DFT (PBE) gives Ge1 Nb1 Si1 Ti1 in Pmm2 a density of states within about 0.2 eV of the Fermi level of 0.541 states/eV per atom.

DFT (PBE) gives Mo1 N2 V1 in R-3m a density of states within about 0.2 eV of the Fermi level of 0.809 states/eV per atom and a mean Fermi velocity of 4.081 10⁵ m/s.

DFT (PBE) predicts that Ba2 Hf1 Te4 in I4/mmm (remark: doubtful) has a density of states within about 0.2 eV of the Fermi level of 0.084 states/eV per atom.

RPBE predicts that NaPb in P4/mmm has a density of states within about 0.2 eV of the Fermi level of 0.515 states/eV per atom and a mean Fermi velocity of 9.725 10⁵ m/s.

PBEsol+SOC predicts that hcp Sm in P63/mmc has a density of states within about 0.2 eV of the Fermi level of 7.820 states/eV per atom, a mean Fermi velocity of 0.552 10⁵ m/s and a largest spin moment on one atom of 5.741 μB. Experimentally, Sm (rhombohedral, R-3m) has an ordered moment of 0.1 μB (for Sm).

DFT (PBE) predicts that Ag1 Al3 Cu1 in P2/m has a density of states within about 0.2 eV of the Fermi level of 0.276 states/eV per atom.

AM05 gives Cd2 S3 Sr1 in Cmmm a density of states within about 0.2 eV of the Fermi level of 0.132 states/eV per atom.

AM05 predicts that α-ZrSi in Pnma (+1.5% biaxial strain in the (010) plane) has a density of states within about 0.2 eV of the Fermi level of 0.289 states/eV per atom.

DFT (PBE) gives Br1 Co2 P1 in P-6m2 (-1% isotropic strain within the (0001) plane) (remark: doubtful) a density of states within about 0.2 eV of the Fermi level of 0.463 states/eV per atom.

DFT (PBE) gives Ni2 Ru1 Si6 in P-3m1 ((0001)-plane biaxial strain: +2.4%, cell clamped out of plane) a density of states within about 0.2 eV of the Fermi level of 0.275 states/eV per atom.

DFT (PBEsol) gives Ba2 Hf1 O6 Ta1 in P4/mmm (-3.6% strain applied along the [001] axis) (remark: doubtful: the k-mesh, or the interpolation on it, may be too coarse) a density of states within about 0.2 eV of the Fermi level of 0.191 states/eV per atom.

DFT (PBEsol) predicts that MoFe6Co in P-6m2 has a density of states within about 0.2 eV of the Fermi level of 1.175 states/eV per atom.

DFT-LDA gives Ge1 Si1 Ti2 in Pmmm a density of states within about 0.2 eV of the Fermi level of 0.564 states/eV per atom.

DFT (PBEsol) gives Mo1 Na1 O3 in R-3c (+0.5% isotropic strain within the (0001) plane) a density of states within about 0.2 eV of the Fermi level of 0.214 states/eV per atom.

DFT (PBE) gives N2 Nb3 in R-3m a density of states within about 0.2 eV of the Fermi level of 0.451 states/eV per atom.

DFT (PBE) gives As1 Ni1 Pd1 in P-62m a density of states within about 0.2 eV of the Fermi level of 0.691 states/eV per atom.

DFT (PBE) predicts that Ag1 Co2 Sn1 in F-43m has a density of states within about 0.2 eV of the Fermi level of 1.367 states/eV per atom, a mean Fermi velocity of 2.134 10⁵ m/s, a spin polarisation near the Fermi level of -72.40 % and a largest spin moment on one atom of 1.612 μB.

DFT (PBE) predicts that beta-brass (CuZn) in Pm-3m (-3.6% isotropic strain within the (110) plane) has a density of states within about 0.2 eV of the Fermi level of 0.245 states/eV per atom, a mean Fermi velocity of 13.16 10⁵ m/s, an energy relative to the unstrained cell of 26.54 meV/atom and a mean in-plane stress, positive in tension of -10.10 GPa.

r2SCAN+rVV10 gives 1T-PdTe2 a density of states within about 0.2 eV of the Fermi level of 0.464 states/eV per atom and a mean Fermi velocity of 6.758 10⁵ m/s.

DFT (r2SCAN) predicts that Hf1 O6 Pb1 Ti2 in R32 has a density of states within about 0.2 eV of the Fermi level of 0.309 states/eV per atom, a spin polarisation near the Fermi level of 90.39 % and a largest spin moment on one atom of 0.600 μB.

DFT (r2SCAN) predicts that Zr3MoN4 in Cmmm (-0.75% uniaxial strain along [010]) has a density of states within about 0.2 eV of the Fermi level of 0.287 states/eV per atom.

r2SCAN+rVV10 predicts that N1 Zr1 in F-43m has a density of states within about 0.2 eV of the Fermi level of 0.323 states/eV per atom and a mean Fermi velocity of 7.078 10⁵ m/s.

DFT-LDA predicts that Hf1 Ta1 Te6 V1 in P3m1 has a density of states within about 0.2 eV of the Fermi level of 0.620 states/eV per atom, a spin polarisation near the Fermi level of 11.81 % and a largest spin moment on one atom of 0.897 μB.

rSCAN gives a two-dimensional structure of Mo1 Re1 S4 a density of states within about 0.2 eV of the Fermi level of 0.532 states/eV per atom.

DFT (r2SCAN) gives alpha-NiS ((0001)-plane biaxial strain: +3.6%, cell clamped out of plane) a density of states within about 0.2 eV of the Fermi level of 0.694 states/eV per atom, a mean Fermi velocity of 3.279 10⁵ m/s, an energy relative to the unstrained cell of 32.74 meV/atom and a mean in-plane stress, positive in tension of 10.20 GPa.

DFT (PBE) gives WP in I41md a density of states within about 0.2 eV of the Fermi level of 0.549 states/eV per atom and a mean Fermi velocity of 4.648 10⁵ m/s.

DFT (PBEsol) predicts that Au in Fm-3m (at 12 GPa) has a density of states within about 0.2 eV of the Fermi level of 0.274 states/eV per atom, a mean Fermi velocity of 13.63 10⁵ m/s, a Drude plasma energy (mean over directions) of 9.193 eV and a resistivity times mean free path, ρλ (mean over directions) of 8.058 10⁻¹⁶ Ω m². Experiment gives Au (Fm-3m) at ambient pressure a plasma energy of 9 eV (approximate, Drude plasma energy).

DFT (PBEsol) predicts that Heusler FeCo2In in Fm-3m (remark: doubtful) has a density of states within about 0.2 eV of the Fermi level of 0.341 states/eV per atom and a spin polarisation near the Fermi level of 23.91 %.

DFT (PBEsol) predicts that cubic Laves phase NaAu2 (P = 2.5 GPa) has a density of states within about 0.2 eV of the Fermi level of 0.225 states/eV per atom, a shear modulus (Hill average) of 35.91 GPa, a Young's modulus (Hill average) of 96.27 GPa, an elastic constant C11 of 133.4 GPa, an elastic constant C12 of 83.93 GPa and an elastic constant C44 of 46.09 GPa.

DFT (r2SCAN) predicts that N4 Ta2 V1 Zr1 in Cmmm (P = 3 GPa) has a density of states within about 0.2 eV of the Fermi level of 0.438 states/eV per atom.

r2SCAN+rVV10 predicts that Sr2TiFeO6 in P4/mmm has a density of states within about 0.2 eV of the Fermi level of 0.136 states/eV per atom, a spin polarisation near the Fermi level of 68.57 % and a largest spin moment on one atom of 3.379 μB.

PBEsol+SOC gives AgSbTe2 in R-3m a density of states within about 0.2 eV of the Fermi level of 0.250 states/eV per atom.